First-principles data

Task: estimate the r2SCAN result for NiMgGe [Pnma] (remark: without LO-TO splitting).
Answer: highest Γ-point phonon frequency 285 cm-1

Task: estimate the r²SCAN+U and HSE06 result for HfMnSb<sub>2</sub>O<sub>8</sub> [Cmmm].
Answer: ω<sub>LO</sub>,max 826 cm-1

Q: What does r2SCAN give for Al<sub>4</sub>Zr<sub>2</sub>C<sub>5</sub> [R-3m] (calculated at 300 K)?
A: The wavenumber below which vibrational modes carry 50% of the heat current is 157 cm-1 and the wavenumber below which vibrational modes carry 90% of the heat current is 342 cm-1.

Task: estimate the r²SCAN+U result for PdMnAsO<sub>6</sub> [C2/c] (calculated at 300 K).
Answer: phonon frequency below which 50% of the heat is carried for a grain size of 100 nm 110 cm-1 and phonon frequency below which 90% of the heat is carried for a grain size of 100 nm 257 cm-1

Q: What does r²SCAN + SOC give for electron transport in ordered Hg<sub>0.5</sub>Cd<sub>0.5</sub>Te [I-42d] (remark: The undoped crystal's own electrons and holes change the coefficient by 10 μV/K or more up to 10¹⁸ per cm³ at 600 K and up to 10¹⁸ at 900 K, and the second set's often at heavier doping and lower temperature too. Those values hang on the gap, and on giving electrons and holes the same relaxation time. r2SCAN usually makes a gap too narrow. HSE06 gives these bands a gap of 0.48 eV)?
A: The maximum PF/τ at 300 K is 0.48 ×10¹⁰ W/(m K² s), the maximum PF/τ at 600 K is 1.8 ×10¹⁰ W/(m K² s) and the maximum PF/τ at 900 K is 3.7 ×10¹⁰ W/(m K² s).

Q: What does r2SCAN give for La2NTeF [I-4m2]?
A: The largest squared electromechanical coupling factor for thickness-shear vibration is 5.5 %, the largest thin-film piezoelectric coefficient e<sub>31</sub>,f is 0.82 C m⁻² and the maximum energy harvesting figure of merit is 2.1 GPa.

Task: estimate the r2SCAN result for Ga<sub>3</sub>Ru [P4<sub>2</sub>/mnm].
Answer: average Ru vibrational frequency ω<sub>av</sub> 213 cm-1 and average Ga vibrational frequency ω<sub>av</sub> 156 cm-1

Q: What does r²SCAN+U and HSE06 give for Mg3Co2O7 [Cmc21]?
A: The elastic stiffness constant C<sub>44</sub> is 108 GPa, the elastic stiffness constant C<sub>55</sub> is 96.8 GPa and the elastic stiffness constant C<sub>66</sub> is 100 GPa.

Q: What does HSE06 + SOC give for Mg2HgTe3 [Cc]?
A: The Seebeck coefficient along the maximum-conductivity direction at zero doping and T = 900 K is -621 μV K⁻¹, the undoped Seebeck coefficient along the second-best conducting direction at 900 K is -585 μV K⁻¹ and the undoped Seebeck coefficient along the third-best conducting direction at 900 K is -627 μV K⁻¹.

Q: What does r²SCAN + SOC give for electrons in Ca2OTe [P4/nmm]?
A: The Seebeck coefficient at 900 K and a carrier concentration of 1e+18 cm⁻³ is -535 μV K⁻¹, the Seebeck coefficient at 900 K and a carrier concentration of 1e+19 cm⁻³ is -338 μV K⁻¹ and the Seebeck coefficient at 900 K and a carrier concentration of 1e+20 cm⁻³ is -156 μV K⁻¹.

Q: What does HSE06 give for hole transport in Bi<sub>2</sub>HoO<sub>4</sub>Br [P4/mmm]?
A: The maximum PF/τ at 300 K is 11 ×10¹⁰ W/(m K² s), the maximum PF/τ at 600 K is 35 ×10¹⁰ W/(m K² s) and the maximum PF/τ at 900 K is 56 ×10¹⁰ W/(m K² s).

Q: What does r2SCAN give for CdSiAsP [I2<sub>1</sub>2<sub>1</sub>2<sub>1</sub>]?
A: The phonon free energy at 50 K is 42 meV per atom, the phonon free energy at 100 K is 38 meV per atom, the phonon free energy at 200 K is 21 meV per atom, the phonon free energy at 298 K is -5 meV per atom, the phonon free energy at 600 K is -126 meV per atom and the phonon free energy at 1000 K is -345 meV per atom.